Computed values

Q: What does r2SCAN meta-GGA give for Li2Rh2P [P4/mbm, No. 127]?
A: The average Bader volume of Li is 3.6 Å³, the average Bader volume of Rh is 23.6 Å³ and the average Bader volume of P is 18.9 Å³.

Q: What does r2SCAN meta-GGA give for Sr5Pb3ZnO12 [P-62m, No. 189]?
A: The average Bader volume of Sr is 16.4 Å³, the average Bader volume of Pb is 14.6 Å³, the average Bader volume of Zn is 14.0 Å³ and the average Bader volume of O is 14.9 Å³.

Task: estimate the r2SCAN meta-GGA result for SrPd2In2 [C2/m].
Answer: average Bader volume of Sr 20.4 Å³, average Bader volume of Pd 25.0 Å³ and average Bader volume of In 24.8 Å³

Task: estimate the r²SCAN+U result for Sr2LuCrO6 [C2/m, No. 12].
Answer: average Bader volume of Sr 16.1 Å³, average Bader volume of Lu 11.1 Å³, average Bader volume of Cr 6.2 Å³ and average Bader volume of O 13.0 Å³

Q: What does r2SCAN meta-GGA give for Ag2Au4Zn3 [C2/m, No. 12]?
A: The average Bader volume of Ag is 16.1 Å³, the average Bader volume of Au is 19.5 Å³ and the average Bader volume of Zn is 12.0 Å³.

Task: estimate the r2SCAN meta-GGA result for Ni14CuGe [Amm2, No. 38].
Answer: average Bader volume of Ni 10.6 Å³, average Bader volume of Cu 10.4 Å³ and average Bader volume of Ge 12.3 Å³

Task: estimate the r2SCAN meta-GGA result for Sr2Rh3Ge5 [Ibam, No. 72].
Answer: average Bader volume of Sr 17.2 Å³, average Bader volume of Rh 20.5 Å³ and average Bader volume of Ge 18.6 Å³

Q: What does r2SCAN meta-GGA give for In4Ga2Bi [Cmmm, No. 65]?
A: The average Bader volume of In is 26.1 Å³, the average Bader volume of Ga is 20.5 Å³ and the average Bader volume of Bi is 33.3 Å³.

Q: What does r2SCAN meta-GGA give for ZnIn3 [P4/mmm, No. 123]?
A: The average Bader volume of Zn is 18.2 Å³ and the average Bader volume of In is 25.0 Å³.

Q: What does r2SCAN meta-GGA give for Sc6CrRu5 [Cmmm, No. 65]?
A: The average Bader volume of Sc is 10.3 Å³, the average Bader volume of Cr is 18.0 Å³ and the average Bader volume of Ru is 24.0 Å³.

Q: What does r²SCAN+rVV10 give for C10H12N2 [P21/c]?
A: The average Bader volume of C is 10.4 Å³, the average Bader volume of H is 5.8 Å³ and the average Bader volume of N is 13.4 Å³.

Q: What does r2SCAN meta-GGA give for PbPa2O6 [P-3m1, No. 164]?
A: The average Bader volume of Pb is 20.4 Å³, the average Bader volume of Pa is 15.2 Å³ and the average Bader volume of O is 13.0 Å³.

Task: estimate the r2SCAN meta-GGA result for La2Pd3Sb [P63/mmc, No. 194].
Answer: average Bader volume of La 22.2 Å³, average Bader volume of Pd 23.8 Å³ and average Bader volume of Sb 29.1 Å³

Task: estimate the r2SCAN meta-GGA result for La3Co2Ge4 [C2/m, No. 12].
Answer: average Bader volume of La 22.8 Å³, average Bader volume of Co 18.2 Å³ and average Bader volume of Ge 24.2 Å³

Q: What does r²SCAN+rVV10 give for KBSe2 [R-3c, No. 167]?
A: The average Bader volume of K is 22.1 Å³, the average Bader volume of B is 8.4 Å³ and the average Bader volume of Se is 39.5 Å³.

Q: What does r2SCAN meta-GGA give for Y2ScPt2 [P4/mbm, No. 127]?
A: The average Bader volume of Y is 15.8 Å³, the average Bader volume of Sc is 17.0 Å³ and the average Bader volume of Pt is 31.9 Å³.